First-principles data

crystal, space group, system, method, result
HfIn₃Ti₂, "P-3m1, trigonal", -, r2SCAN+D3(BJ), average volume per atom 19.8 Å3/atom
B2AsP, P3m1, 2 + 2 superlattice, DD-RSH-CAM, calculated band-gap energy 1.65 eV
Sc2ZnGeO6, R3, -, DD-PBE0, calculated minimum direct energy gap 5.895 eV
Cd2SnO4, C2/m, -, DFT-r2SCAN, density 7.244 g/cc; mean nearest-neighbour (NN) spacing 2.089 Å; unit-cell edge length a 11.05 Å; b-axis lattice constant 3.268 Å; cell parameter along the c axis 5.730 Å; conventional unit-cell parameter β 115.5 degrees